Compound  Space group  Case  Method  Remark  Result
gaseous Ni(dmap)2  -  dmap: 1-dimethylamino-2-propoxo  r2SCAN-D4//PBE0-D3(BJ)  a ground state's spin is unsure  E(S = 1) − E(S = 0) 21.9 kJ mol⁻¹
rutile tin(IV) oxide  P42/mnm, no. 136  fluorine incorporated on the oxygen sublattice adjacent to a tin vacancy (F(O)–V(Sn)), charge -2, spin 1/2, about C1 symmetry, nucleus: F with 2 Sn at 2.05 to 2.07 Å, part of the defect, 4.54 Å from the atom with the most spin  HSE06 hybrid DFT  in a test radical the isotropic part was over 25% off the all-electron value  Fermi contact hyperfine constant for ¹⁹F -0.15 MHz; axial component b of the fluorine-19 hyperfine interaction (A∥ = a_iso + 2b) 0.79 MHz
the gas-phase insertion PtCl2(CO)2 + SiF2 → Pt(SiClF2)Cl(CO)2  -  -  ωB97X-D3(BJ)  -  R_Pt–Cl (reacting bond in reactant 1) 2.28 angstrom; first-reactant Mayer bond order for the Pt–Cl bond that undergoes reaction 0.81; Hirshfeld charge q_Pt in reactant 1 0.33 e
vacuum-separated ZrO2 (100) slab containing 8 cation planes and constructed from the tetragonal structure (space group P42/nmc)  -  indexed on a 3.6 × 3.6 × 5.2 Å cell, at +3% biaxial strain, bare  r2SCAN on r2SCAN+rVV10 geometries  not checked against measurements; the film left that phase as it relaxed, and what it became depends on the search  (E_slab − N·E_bulk)/(2A), with E_bulk at the same strain as the slab 1.300 J/m²; ΔE vs. unstrained bulk m-phase (P21/c) 519.7 meV per cation; vacuum-level difference ΔE_vac between the two sides (absolute value) 0.00 eV
reduced-density amorphous InGaZnO4 (ρ = 5.24 g cm⁻³)  -  Ga atom (neighbours O at 1.80, 1.86 and 1.88 Å; H at 1.65 Å; nearest metal Zn at 2.99 Å; 1.65 Å from the defect) at an O vacancy holding one H (charge +1; as H on metal; the missing O was bonded to 2 Ga and 1 Zn; nearest metals Ga at 1.7 Å, Ga at 1.8 Å, Zn at 3.4 Å, Ga at 3.9 Å and In at 3.9 Å)  r2SCAN meta-GGA  not checked against measurements; a learned potential made the glass; without the cell's charged background, about 0.2 eV higher per unit of positive charge; with the core hole its sign may differ  Ga 1s XPS binding energy shift (initial-state approximation) referenced to the mean of all Ga sites in the defect-free film 0.36 eV; initial-state Ga 1s core-level shift (CLS) from the same atom's binding energy in the pristine structure 0.76 eV
reaction Mo((CH3)3CN)(N(CH3)2)* → Mo((CH3)3CN)* + N(CH3)2* on Mo(321)  -  -  optB88-vdW//rev-vdW-DF2  the same calculation in rev-vdW-DF2 missed its lab check; a ligand is bound by another atom than usual  activation barrier relative to the adsorbed reactant 0.84 eV
fragmentation of adsorbed CH3OH into CH3 and OH adspecies on Si-terminated NbSi2(10-12)  -  -  rev-vdW-DF2  a structure isn't fully relaxed; a lower path, on which other bonds change too, may exist  carbon-oxygen distance in the activated complex (bond being broken) 2.26 angstrom; imaginary frequency of the transition state (magnitude, rigid slab) 135 cm⁻¹; transition-state net Bader charge of the adsorbate -0.65 e; zero-point energy contribution to the forward activation barrier -0.17 eV
methylated amorphous SiO2 with 2.8 Si-CH3/nm² and 1.4 OH/nm² (model of SiOCH)  -  reaction SiMe3(NHSiMe3) → hmds* + H* (by N-H scission, opening one of the surface's Si-O bonds; SiMe3(NHSiMe3) = hexamethyldisilazane), 1.45 nm² cell  ωB97M-V//r2SCAN+rVV10  not checked against measurements; one patch of a glass that a learned potential made; the slab may have a lower form  ΔE, separated reactants → adsorbed products 0.91 eV
an adlayer of atomic P on Mo/Si-terminated tetragonal MoSi2(110)  -  1.25 nm² cell  rev-vdW-DF2  -  work function for an areal density of 14.4 adsorbates per nm² 4.51 eV; mean atoms-in-molecules (Bader) net charge per adsorbate at 14.4 per square nanometre -0.29 e; work function for an areal density of 15.2 adsorbates per nm² 4.58 eV; mean atoms-in-molecules (Bader) net charge per adsorbate at 15.2 per square nanometre -0.26 e
gaseous Nb(SH)  -  name: (sulfanyl)niobium  ωB97M-V without VV10//ωB97X-D3(BJ)  not checked against measurements  rotationally averaged electronic polarisability in the static limit 15.4 Å^3
[MnF(OH)(H2O)4]⁺ dissolved in water  -  octahedral, quintet  B3LYP-D4/C-PCM with 12 explicit outer waters  -  mean Mn–F bond distance 1.855 angstrom; mean Mn–OH bond distance 1.845 angstrom; mean manganese–oxygen distance for inner-sphere water ligands 2.139 angstrom; number of hydrogen bonds donated to outer-sphere water molecules 8; n_HB accepted from outer-shell waters 4
bilayer of WSSe (Se-W-S from the bottom) on MoSSe (Se-Mo-S from the bottom) sliding from AbA BcB to AbA CaC stacking  -  sites lettered from the bottom, anions in capitals, strained to a common lattice  r2SCAN+rVV10  not checked against measurements  lattice constant a 3.236 angstrom; biaxial strain of the MoSSe (Se-Mo-S from the bottom) layer 0.02 %; magnitude of the electrostatic potential step across a lone MoSSe layer on this lattice 0.741 V; biaxial strain of the WSSe (Se-W-S from the bottom) layer -0.02 %; magnitude of the electrostatic potential step across a lone WSSe layer on this lattice 0.716 V; change in the potential step ΔV = V(vacuum above) − V(vacuum below) 106.4 mV
vanadium(III) nitride (VN)  P-6m2, no. 187  H at a vacancy trap on the V sublattice, H next to 1 N  r2SCAN meta-GGA  -  shortest H-N interatomic distance 1.05 angstrom; separation between H and the nearest non-vacant N site of the ideal lattice 1.02 angstrom; d(H–nearest vacant V site) 1.1 angstrom
the gas-phase reaction Sn(OiPr)4 → Sn(OiPr)3 + OiPr  -  -  r2SCAN-D4//PBE0-D3(BJ)  not checked against measurements  bond dissociation enthalpy at 298 K 292.3 kJ mol⁻¹
amorphous indium-gallium oxide (1:1 In:Ga)  -  O atom (bonded to 3 Ga; 3.05 Å from the defect) at interstitial H (charge -1; as a hydroxyl; nearest metals Ga at 2.5 Å, Ga at 2.5 Å, Ga at 2.5 Å, In at 2.5 Å and Ga at 3.1 Å)  r2SCAN meta-GGA  such values missed their lab check; a learned potential made the glass; metals trap two of the electrons, and in HSE06 such forms are almost never as stable as charge +1; includes a lasting rearrangement of the glass  C_Q(¹⁷O) 2.39 MHz; η (EFG) 0.65
amorphous indium-zinc oxide (1:3 In:Zn)  -  Zn atom (neighbours O at 1.88, 1.95 and 2.03 Å; nearest metal Zn at 2.69 Å; 1.72 Å from the defect) with the most spin in its sphere at an O vacancy (charge +1; the missing O was bonded to 4 Zn; nearest metals Zn at 1.7 Å, Zn at 2.0 Å, Zn at 2.4 Å, Zn at 2.5 Å and Zn at 3.4 Å)  r2SCAN meta-GGA  a learned potential made the glass; this form is never the stable one in HSE06  atomic s spin population ρ_s in the PAW sphere 0.051 electrons; α minus β p-electron population in the atom's PAW sphere 0.060 electrons; d-projected spin population within the atomic PAW sphere 0.003 electrons
Ta(NH2)F3 adsorbed on N-terminated ε-TaN(10-11)  -  -  rev-vdW-DF2  this method missed its lab check  formation energy (reference phases: Ta(s), HF(g), NH3(g), H2(g)) -7.19 eV
Zn2SnO4  P4122  P on Zn's site, on the 4c site with 4 O neighbours at a mean 1.99 Å  r2SCAN with HSE06 band edges  a further charge may be stable  most positive stable charge state 3 e; lowest stable charge state 2 e
gamma-MoNi3  -  r2SCAN structure, axes a < c < b  PBEsol + Boltzmann transport with a constant mean free path  not checked against measurements  transverse ordinary magnetoresistance Δρ/ρ_0 (three-axis mean, B × mean free path = 100 T·nm) 0.99 %; transverse ordinary magnetoresistance Δρ/ρ_0 (three-axis mean, B × mean free path = 1000 T·nm) 30 %; longitudinal Lorentz-force magnetoresistance Δρ/ρ_0 (three-axis mean, B × mean free path = 100 T nm) 0.42 %; longitudinal Lorentz-force magnetoresistance Δρ/ρ_0 (three-axis mean, B × mean free path = 1000 T nm) 14 %
single Na interstitial in borosilicate glass containing four B per 15 Si atoms  -  Fermi level at mid-gap  r2SCAN meta-GGA  not checked against measurements; the glass is a bond-switching model  charge state with the lowest formation energy 1 e
reaction 23 TiAl(s) + AlH3(N(CH3)3)(g) → 12 TiAl2(s) + Ti2N(s) + 6 TiH2(s) + 3 TiC(s)  -  -  optB88-vdW//rev-vdW-DF2  this method missed its lab check, putting depositions too far uphill  ΔE_rxn (electronic) -14.80 eV; thermodynamic driving force as ΔG of reaction at 200 °C, each gas at 1 bar -13.59 eV; thermodynamic driving force as ΔG of reaction at 300 °C, each gas at 1 bar -13.19 eV; thermodynamic driving force as ΔG of reaction at 400 °C, each gas at 1 bar -12.82 eV
clean Si(001)-2×1  -  band of the antisymmetric Si-H stretch of SiH3 bonded to Ge (2 modes per cell) at the reacting site after the step SiH4(g) → SiH3* + H* (at neighbouring atoms of two dimers in one row (bare Ge and bare Ge)), 2.4 nm² cell  DFT (PBEsol)  the product may have lower forms  harmonic vibrational frequency (intensity-weighted average) 2163 cm⁻¹
cubic gallium(III) antimonide  -  tungsten incorporated on the gallium sublattice (W(Ga))  DD-RSH-CAM  an unsure finite-size correction  PL FWHM (300 K, electron capture, initial charge +1) 0.20 eV
the reaction Al(N(CH3)2)2* + Ta(CH3)3Cl2* → Al(N(CH3)2)2Cl* + Ta(CH3)3Cl* on Al-terminated Al3Ta(110)  -  -  harmonic transition-state theory on r2SCAN+rVV10//rev-vdW-DF2  the same calculation in rev-vdW-DF2 missed its lab check on barriers; an adsorbed state has a lower form, perhaps behind a barrier; the program warned about an electronic state; a lower minimum lies just before the saddle  log10 of the forward rate coefficient in s⁻¹ per surface site at 200 °C, for unit coverages of the reactants 13.0; log10 of the forward rate coefficient in s⁻¹ per surface site at 300 °C, for unit coverages of the reactants 13.1; log10 of the forward rate coefficient in s⁻¹ per surface site at 400 °C, for unit coverages of the reactants 13.1
the aqueous cleavage of the Si-Cl bond of Si(OSiH3)3-Cl (a cluster model of SiO2 with leftover Cl) by HF2⁻  -  3 further explicit waters, etchant at 1 mol/L, associative path  r2SCAN-D4/SMD//B3LYP-D4  this method missed its lab check  relative Gibbs energy of the pre-reactive complex (25 °C, separated reactants as zero) 33.3 kJ mol⁻¹; first transition-state free energy referenced to the reactants at infinite separation (silicon–fluorine bond formation, 25 °C) 37.4 kJ mol⁻¹; Gibbs free energy of the intermediate (adduct) relative to the separated reactants at 25 °C 9.1 kJ mol⁻¹; Gibbs free energy of TS2 (Si–Cl bond cleavage) relative to the separated reactants at 25 °C 19.8 kJ mol⁻¹; product-complex free energy at 25 °C, referenced to the free reactants -45.8 kJ mol⁻¹
gas-phase reaction Al(OiPr)3 → AlH(OiPr)2 + Me2CO  -  -  PBE0-D3(BJ)  not checked against measurements; the saddle lies below the separated products  enthalpy of activation, ΔH‡, at T = 298 K for one step 139.2 kJ mol⁻¹; single-step entropy of the transition state relative to the reactants at 298 K and 1 bar 18 J/(mol K)
2L α-In2Se3 (AbBcA/BaCcB, tetrahedral sides outward)  -  sites lettered from the bottom, anions in capitals, in an applied vertical field D/ε0, positive upward, atoms held fixed  r2SCAN+rVV10  not checked against measurements  out-of-plane electronic polarizability per unit area divided by ε_0 (slope of potential step vs. field) 16.93 angstrom
Ta (single atom) / free-standing pristine 1L 1H-MoS2  -  where it lands, in a periodic sheet of 81 atoms  r2SCAN+rVV10  -  E_HOMO vs. vacuum level on the side with the atom -4.99 eV; E_LUMO vs. vacuum level on the side with the atom -4.31 eV
Ca-Ti co-doped wurtzite GaN with 12.5% Ca and 12.5% Ti on the cation sites  -  stress-free, one quasi-random Ga36Ca6Ti6N48 cell, lowest unconstrained path found for polarization reversal in 48 formula units  DFT (PBEsol)  not checked against measurements  transition-state energy for polarization switching, relative to the initial polar state 74.0 meV per formula unit
a-In–Ga–Zn–O with cation ratio In:Ga:Zn = 3:1:2  -  nearest metal to an H on metal at an O vacancy holding one H (charge +1)  LAK ΔSCF on r2SCAN geometries  not checked against measurements; a learned potential made the glass; without the cell's charged background, about 0.2 eV higher per unit of positive charge; some sites aren't minima in HSE06; some sites include a lasting rearrangement of the glass  mean shift in In 3d core-electron binding energy (ΔCEBE) across 9 sites where the atom is indium, measured from that element's average in the defect-free film 0.15 eV; minimum In 3d core-level binding-energy shift over 9 In sites (relative to the In mean in the defect-free film) -0.15 eV; highest indium 3d binding-energy shift among the 9 sites occupied by indium, with that element's mean in the defect-free film taken as zero 0.46 eV; ΔBE(In 3d) vs. the defect-free film's In mean, avg. of the 6 sites bonded to 4 O + 1 H 0.14 eV; ΔBE(In 3d) vs. the defect-free film's In mean, avg. of the 3 sites bonded to 5 O + 1 H 0.15 eV
amorphous Ga-Zn oxide (Ga:Zn = 1:5)  -  Zn atom (bonded to 4 O; 3.87 Å from the defect) at interstitial H (charge -1; as a hydroxyl; nearest metals Zn at 2.4 Å, Zn at 2.4 Å, Zn at 2.4 Å, Ga at 2.9 Å and Zn at 2.9 Å)  LAK on r2SCAN geometries  such values missed their lab check; a learned potential made the glass; metals trap two of the electrons, and in HSE06 such forms are almost never as stable as charge +1  ⁶⁷Zn NMR quadrupolar coupling parameter C_Q 40.0 MHz
amorphous gallium-zinc oxide (1:1 Ga:Zn)  -  metal with a share of the trapped electrons at interstitial H (charge -1; with two electrons trapped on metals)  HSE06 on r2SCAN geometries  such values missed their lab check; a learned potential made the glass; some sites may ionize in a larger cell; most sites include a lasting rearrangement of the glass; most sites are probably less stable than at charge +1  greatest absolute value of e²qQ/h (C_Q) for ⁷¹Ga among 6 such sites occupied by gallium 40.2 MHz; site-to-site variation (1σ) in the magnitude of the ⁷¹Ga nuclear quadrupole coupling constant C_Q among 6 gallium sites 7.2 MHz